Calculated properties

hydroxylated monoclinic HfO2(-111), with 2.3 terminal OH, 2.3 bridging OH and 2.3 H2O per nm², recoil ejection of Hf from the surface, kick along the outward normal to the Hf atom, which has 6 Hf-O bonds to the surface and lies 2.31 Å below the highest atom, 1.31 nm² cell at 0 K, one trajectory after a recoil of 20.85 eV, the departing fragment being the kicked atoms with any ligands that hung on them, less any that have broken away / r2SCAN molecular dynamics (remark: may be off, as the trajectory didn't conserve energy well) / kinetic energy of the departing fragment along the normal (at 11.8 fs) 18.56 eV / kinetic energy of the departing fragment along the normal (at 23.8 fs) 14.55 eV / kinetic energy of the departing fragment along the normal (at 35.8 fs) 11.02 eV / kinetic energy of the departing fragment along the normal (at 52.3 fs) 7.68 eV / kinetic energy of the departing fragment along the normal (at 70.3 fs) 5.83 eV / kinetic energy of the departing fragment along the normal (at 94.3 fs) 3.06 eV
initially clean asymmetric-dimer Si(100)-p(2×2) with Br added to a coverage of 10.2 × 10¹⁴ atoms/cm², recoil ejection of Br from the surface, kick along the outward normal to the Br atom, which has 1 Br-Si bond to the surface and is outermost, 1.18 nm² cell at 0 K, one trajectory after a recoil of 3.014 eV, the departing fragment being the kicked atoms with any ligands that hung on them, less any that have broken away / r2SCAN molecular dynamics / kinetic energy of the departing fragment along the normal (at 21.94 fs) 2.48 eV / kinetic energy of the departing fragment along the normal (at 41.2 fs) 1.72 eV / kinetic energy of the departing fragment along the normal (at 72.99 fs) 0.84 eV / kinetic energy of the departing fragment along the normal (at 112.74 fs) 0.35 eV / kinetic energy of the departing fragment along the normal (at 220.06 fs) 0.21 eV / kinetic energy of the departing fragment along the normal (at 295.57 fs) 0.15 eV